## Fe2CoRuP2 (iron cobalt ruthenium phosphide) (#26)
DFT-r2SCAN results
bare plasma frequency ωpl: 2.25 eV
rms Fermi velocity ⟨v_F²⟩^(1/2): 2.03 ×10⁵ m/s
λ × ρ0: 23.1 ×10⁻¹⁶ Ω m²
lowest Drude plasma frequency: 1.84 eV
ωp,max: 2.64 eV
ρ0λ along the best axis: 18.5 ×10⁻¹⁶ Ω m²

## RbK3Cd2H8 (rubidium potassium cadmium hydride) (#164)
DFT-r2SCAN results
electron effective mass mn* (density of states): 1.1 m_e
effective density of states in the conduction band at room temperature: 2.9e+19 per cm³
energy separation to the next conduction band: 1.20 eV
effective mass of a hole (m*h): 3.6 m_e
valence-band density-of-states effective mass: 7.6 m_e
effective density of states for holes at room temperature: 5.2e+20 per cm³

## BaPuTiO6 (P-31c)
r2SCAN+U results
μ0M: 0.16 T

## PrBiCu2O2S2 (#99)
DFT-r2SCAN results
average Bader volume per Pr atom: 17.4 Å3
average Bader volume per Bi atom: 18.9 Å3
average Bader volume per Cu atom: 12.4 Å3
average Bader volume per O atom: 12.5 Å3
average Bader volume per S atom: 22.3 Å3

## HfTiCu2Sn4 (P4mm)
DFT-r2SCAN results
principal EFG component Vzz at the Hf site: -5.64 ×10²¹ V/m²
Hf quadrupolar asymmetry parameter ηQ: 0.00
absolute value of the nuclear quadrupole coupling constant of hafnium: 460 MHz
highest pure quadrupole resonance frequency of hafnium: 98.5 MHz
principal EFG component Vzz at the Ti site: -1.82 ×10²¹ V/m²
Ti quadrupolar asymmetry parameter ηQ: 0.00

## SrZrAs2 (strontium zirconium arsenide) (#160)
r2SCAN+rVV10 results
Sr 4d PDOS at EF (states/eV/Sr atom): 0.11
Zr 4d PDOS at EF (states/eV/Zr atom): 0.21
As 4s PDOS at EF (states/eV/As atom): 0.001
As 4p PDOS at EF (states/eV/As atom): 0.13

## NiCrSe2 (nickel chromium selenide) (#14)
r2SCAN+rVV10 results
3d orbital population per Ni atom (occupied states): 8.8
EF-referenced center of mass of the occupied Ni 3d partial DOS: -2.12 eV
3d orbital population per Cr atom (occupied states): 4.9
EF-referenced center of mass of the occupied Cr 3d partial DOS: -2.22 eV
4p orbital population per Se atom (occupied states): 4.5
EF-referenced center of mass of the occupied Se 4p partial DOS: -3.76 eV

## HfNiRu2B (P4/mmm)
DFT-r2SCAN results
L* (CIELAB colour): 77
CIE 1976 a* coordinate: -4
CIELAB b*: 2
CIELAB chroma: 4

## Gd6FeBi2 (P-62m)
r2SCAN+rVV10 results
μ0M: 2.09 T
spin polarisation P(EF): 40 %

## Cs2EuF5 (cesium europium fluoride) (#12)
DFT-HSE06 results
calculated Eg^dir: 5.13 eV

## La6MgCo2 intermetallic (#12)
DFT-r2SCAN results
elastic modulus c11: 42.5 GPa
elastic modulus c12: 34.0 GPa
elastic modulus c13: 13.0 GPa
elastic modulus c22: 49.1 GPa
elastic modulus c23: 17.1 GPa
elastic modulus c33: 51.8 GPa

## Fe2(HPO3)F2 (#62)
r2SCAN+U shifted to the HSE06 gap results
direct optical absorption onset E_onset at 1 μm⁻¹: 4.17 eV
calculated onset energy in excess of the band gap Eg: 0.10 eV
direct optical absorption onset E_onset at 10 μm⁻¹: 6.77 eV
direct absorption coefficient at 589 nm: 0.00 per μm
photovoltaic efficiency limit of a 0.5 μm film from direct optical transitions: 0.0 %

## C20H34N6NiO4 (#2)
r2SCAN+rVV10 results
2p orbital population per N atom (occupied states): 3.5
barycentre of the filled part of the N 2p band referenced to the valence band edge Ev: -5.72 eV
1s orbital population per H atom (occupied states): 0.6
barycentre of the filled part of the H 1s band referenced to the valence band edge Ev: -6.52 eV
3d orbital population per Ni atom (occupied states): 8.3
barycentre of the filled part of the Ni 3d band referenced to the valence band edge Ev: -2.01 eV

## FeRu2O6 (iron ruthenium oxide) (#136)
r2SCAN+U results
L* (CIELAB colour): 67
CIE 1976 a* coordinate: -2
CIELAB b*: 3
CIELAB chroma: 4

## BiAuS2 (R-3m)
r2SCAN+rVV10 results
calculated lowest direct energy gap with spin–orbit effects: 1.15 eV

## AgAuF4 (silver gold fluoride) (#71)
r2SCAN+rVV10 results
shortest Au–F distance: 1.93 angstrom
shortest Ag–F distance: 2.57 angstrom

## SmCo9Si4 (samarium cobalt silicide) (#140)
DFT-r2SCAN results
Re εr at 633 nm wavelength: -3.3
ε2 at 633 nm: 19

## LaY3P4 (lanthanum yttrium phosphide) (#65)
DFT-r2SCAN results
density of states at the Fermi energy: 0.064 per eV per atom

## HfNAt (#59)
r2SCAN shifted to the HSE06 gap with spin–orbit coupling results
refractive index at 589 nm for light polarized along a: 3.08
refractive index at 589 nm for light polarized along b: 2.51
refractive index at 589 nm for light polarized along c: 2.61

## Er2WO6 (erbium tungsten oxide) (#13)
DFT-HSE06 results
remark: 4f levels left out
calculated Eg^dir: 4.84 eV
calculated band gap including spin-orbit coupling: 4.76 eV
calculated lowest direct energy gap with spin–orbit effects: 4.76 eV

## AgGaAl2 intermetallic (#15)
DFT-r2SCAN results
principal EFG component Vzz at the Ag site: -4.43 ×10²¹ V/m²
Ag quadrupolar asymmetry parameter ηQ: 0.04
principal EFG component Vzz at the Ga site: -6.06 ×10²¹ V/m²
Ga quadrupolar asymmetry parameter ηQ: 0.11
absolute value of the nuclear quadrupole coupling constant of gallium: 25.1 MHz
highest pure quadrupole resonance frequency of gallium: 12.6 MHz

## Mn3Rh3Se8 (manganese rhodium selenide) (#166)
r2SCAN with spin–orbit coupling results
magnetocrystalline anisotropy energy per unit volume: 0.18 MJ/m³
magnetic anisotropy energy (MAE): 0.11 meV per magnetic atom
spin magnetization: 0.16 T

## ZrZn4 (Fm-3m)
DFT-r2SCAN results
Im ε_inter at ħω = 0.5 eV: 76
Im ε_inter at ħω = 0.75 eV: 54
Im ε_inter at ħω = 1 eV: 40
Im ε_inter at ħω = 1.25 eV: 27
Im ε_inter at ħω = 1.5 eV: 23
Im ε_inter at ħω = 2 eV: 22

## YAuOSe (#67)
DFT-r2SCAN results
r2SCAN band gap before spin-orbit correction: 0.83 eV

## LaCu2Al (P63/mmc)
DFT-r2SCAN results
5d orbital population per La atom (occupied states): 2.2
EF-referenced center of mass of the occupied La 5d partial DOS: -2.05 eV
4f orbital population per La atom (occupied states): 0.1
EF-referenced center of mass of the occupied La 4f partial DOS: -1.83 eV
3d orbital population per Cu atom (occupied states): 9.7
EF-referenced center of mass of the occupied Cu 3d partial DOS: -3.46 eV

## Ni5RhSe8 (F-43m)
DFT-r2SCAN results
principal EFG component Vzz at the Rh site: 0.00 ×10²¹ V/m²

## CaIr2Si2 (calcium iridium silicide) (#129)
DFT-r2SCAN results
intensity reflection coefficient at 450 nm: 49 %
intensity reflection coefficient at 550 nm: 53 %
intensity reflection coefficient at 633 nm: 55 %
intensity reflection coefficient at 650 nm: 56 %

## Ni2PdCuN (nickel palladium copper nitride) (#123)
DFT-r2SCAN results
total magnetic moment per atom: 0.2 μ_B/atom

## C30H22N4O8 (#2)
r2SCAN+rVV10 results
2p orbital population per C atom (occupied states): 2.6
barycentre of the filled part of the C 2p band referenced to the valence band edge Ev: -4.98 eV
1s orbital population per H atom (occupied states): 0.6
barycentre of the filled part of the H 1s band referenced to the valence band edge Ev: -6.18 eV
2p orbital population per O atom (occupied states): 4.7
barycentre of the filled part of the O 2p band referenced to the valence band edge Ev: -3.00 eV

## Na3B3O5(OH)2 (#62)
r2SCAN with spin–orbit coupling results
band gap Eg including spin-orbit coupling (r2SCAN): 5.21 eV

## Ba3LaAu2Ga6 intermetallic (#191)
DFT-r2SCAN results
density of states at the Fermi level with spin-orbit coupling: 0.70 per eV per atom

## TmCo2B2C (I4/mmm)
DFT-r2SCAN results
bare Drude plasma energy: 3.22 eV
smallest eigenvalue of the unscreened plasma frequency tensor: 2.65 eV
lowest plasmon excitation energy: 20.01 eV
solar absorptivity of the opaque material: 42 %
daylight transmittance of a 10 nm film: 20 %
spectral extent of optical hyperbolicity: 0.00 eV